PBEsol on HSE06 geometries predicts that a vacant boron site in h-BN in P6₃/mmc (at the measured lattice, charge -2, spin 1/2, about Cs symmetry, nucleus: B with 3 N at 1.44 to 1.46 Å, 3.8 Å from the atom with the most spin, mean of 2 alike) has a ¹¹B Fermi contact term A_iso of 5.36 MHz, a ¹¹B anisotropic hyperfine constant b (A∥ = a + 2b) of 0.75 MHz, a nuclear quadrupole coupling constant of ¹¹B of 3.40 MHz and an integrated spin magnetization in the atom's Voronoi volume of 0.004 electrons.

HSE06 predicts that B on Si's site next to C on N's site in β-Si3N4 in P63/m (charge -1, spin 1/2, on the N site with 3 Si at a mean 1.73 Å, about Cs symmetry, nucleus: B with 3 N at 1.62 Å and 1 C at 1.64 Å, part of the defect, 1.64 Å from the atom with the most spin) (remark: in a test radical the isotropic part was over 25% off the all-electron value) has a ¹¹B Fermi contact term A_iso of -24.7 MHz and a ¹¹B anisotropic hyperfine constant b (A∥ = a + 2b) of 1.45 MHz.